Simulation summary

[HSE06 hybrid DFT] wurtzite AlN (space group P63mc), Mg on Al's site next to Mg on Al's site: transition level ε(+/0) measured from the VBM = 0.05 eV, transition level ε(+/0) measured down from the CBM = 5.55 eV, transition level ε(0/−) measured from the VBM = 0.52 eV, transition level ε(0/−) measured down from the CBM = 5.08 eV, transition level ε(−/2−) measured from the VBM = 1.59 eV, transition level ε(−/2−) measured down from the CBM = 4.01 eV
[r2SCAN meta-GGA] Cu1 Eu1 In4 (space group Cmcm), (112) slab, In-terminated, with Cu beneath: on-site magnetic moment μ of the outermost Eu atoms = 6.90 Bohr magnetons
[r²SCAN+rVV10] GaTe0.114S0.886 (space group P63/mmc), random solid solution (remark: The cell didn't keep the structure that is given, since the atoms of one kind of site moved 0.13 Å together, so its values are those of a distorted form): formation energy per atom = -0.72 eV per atom
[r2SCAN meta-GGA] Cr1 Cu1 Hf1 S4 (space group Imma), (001) slab, Hf2S4-terminated, with Cu beneath, from the bulk band edges: VBM depth below vacuum = 5.39 eV
[r²SCAN+U] Ba2 Mo1 Nd1 O6 (space group P-1), (010) slab, terminated by half a plane of Nd, with BaO2 beneath (remark: The ionisation energy lies outside the usual range, so it may be wrong; 4f levels left out): theoretical band gap at the surface = 0.72 eV
[r²SCAN with HSE06 band edges] Al1 Cu1 Hg2 S4 (space group I-4), Li dopant on a Hg site, Wyckoff position 2c at (0, 0.5, 0.25), growth conditions giving the defect its lowest formation energy: defect formation energy E^f for a mid-gap Fermi level = 0.22 eV
[r2SCAN meta-GGA] Ga1 O4 V1 (space group C2/m), (001) slab, terminated by 2 O, with GaO beneath, from the bulk band edges: electron affinity = 4.81 eV
[r2SCAN meta-GGA] Ge3 Sc5 (space group P63/mcm), neutral Sc monovacancy, Wyckoff position 4d (1/3, 2/3, 0), Sc-rich conditions: ΔE_f without atomic relaxation = 2.68 eV, change in total magnetic moment = 0.0 Bohr magnetons
[r2SCAN meta-GGA] LuScSi2O7 (space group C2/m), random solid solution: formation energy per atom = -3.46 eV per atom
[r²SCAN with HSE06 band edges] B1 Na1 S2 (space group R-3c), F dopant on a S site, 18e site (0.24, 0, 0.25): 0–0 transition energy for hole capture starting from charge state 0 = 2.52 eV, E_rel (h⁺ capture at q = 0) = 1.35 eV, average phonon energy for hole capture in charge state 0 = 61 meV, classical hole capture barrier from the configuration coordinate diagram (initial charge 0) = 0.25 eV, luminescence band maximum for radiative capture of a hole by the defect with charge 0 = 1.16 eV, luminescence band width at 300 K for capture of a hole by the defect with charge 0 = 0.74 eV
[HSE06 hybrid DFT] zinc-blende SiGe (space group F-43m), pair made of a P dopant on a Si site and a P dopant on a Ge site, modeled as an ordered alloy (remark: P_Ge–P_Si(+2) can rearrange into a lower defect; P_Ge–P_Si can rearrange into a lower defect; P_Si(+1) can rearrange into a lower defect): E_b (positive = bound) for E_F at the VBM = -0.80 eV
[r²SCAN with HSE06 band edges] zircon-type YAsO4, H interstitial defect: 0–0 transition energy for hole capture starting from charge state -1 = 3.94 eV, E_rel (h⁺ capture at q = -1) = 1.39 eV, average phonon energy for hole capture in charge state -1 = 56 meV, Huang–Rhys factor (lower bound) for hole capture in the -1 charge state = 24.8, classical hole capture barrier from the configuration coordinate diagram (initial charge -1) = 1.17 eV, luminescence band maximum for radiative capture of a hole by the defect with charge -1 = 2.55 eV
[r2SCAN meta-GGA] Co3 Ge2 (space group R-3m), neutral Co monovacancy, Co-rich: energy of formation = 0.86 eV
[r²SCAN with HSE06 band edges] Ba2LaTaO6 (space group C2/m), N on O's site, site 8j at 0.04 0.27 0.31, in the growth that favours it most (remark: further charges may be stable): defect formation energy E^f for a mid-gap Fermi level = 1.64 eV
[r2SCAN meta-GGA] Cr2 N1 (space group P-31m), neutral N monovacancy, Wyckoff position 2d (1/3, 2/3, 0.5), N-rich conditions: energy of formation = 1.71 eV
[r²SCAN+rVV10 with HSE06 band edges] Cd1 Mo1 O6 Te1 (space group P-421m), Mo antisite on the Te site, at the allowed chemical potentials that minimize its formation energy (remark: further charges may be stable): defect formation energy E^f for a mid-gap Fermi level = 1.65 eV